Calculated properties

[HSE06] w-AlN:Ga with Ga at 83.3% of cation sites, no applied stress, one SQS realization with cell contents Ga40Al8N48, uniformly poled (one domain) (remark: the same calculation in r2SCAN+rVV10 missed its lab check): piezoelectric tensor component d33 = 2.9 pm/V, piezoelectric tensor component d31 = -1.4 pm/V, piezoelectric tensor component d15 = -3.0 pm/V, d33,f piezo coefficient of a clamped thin film (c-axis direction) = 2.15 pm/V
[ωB97X-D3(BJ)] gaseous Mg(O2CH)2, name: bis(formato)magnesium: charge on the Mg atom from Hirshfeld population analysis (HPA) = 0.71 e, Hirshfeld charge on each formato ligand = -0.35 e
[LAK on r²SCAN geometries] amorphous In-Ga-Zn oxide (In:Ga:Zn = 4:2:3), Zn atom (bonded to 4 O; 2.89 Å from the defect) at an O vacancy holding one H (charge -1; as H on metal; the missing O was bonded to 1 In, 1 Ga and 2 Zn; nearest metals In at 1.4 Å, In at 2.1 Å, In at 2.1 Å, Zn at 3.0 Å and Ga at 3.4 Å) (remark: such values missed their lab check; a learned potential made the glass; metals trap two of the electrons, and in HSE06 such forms are almost never as stable as charge +1): zinc-67 quadrupolar coupling C_Q = 37.8 MHz
[r2SCAN] Sr-Ti co-doped wurtzite AlN with 25% Sr and 25% Ti on the cation sites, no applied stress, one SQS realization with cell contents Al24Sr12Ti12N48, uniformly poled (one domain) (remark: not checked against measurements): piezoelectric modulus e33 = 1.40 C m⁻², piezoelectric modulus e31 = -0.28 C m⁻², piezoelectric modulus e15 = -0.26 C m⁻², effective piezoelectric stress coefficient e31,f of a clamped film = -0.97 C m⁻²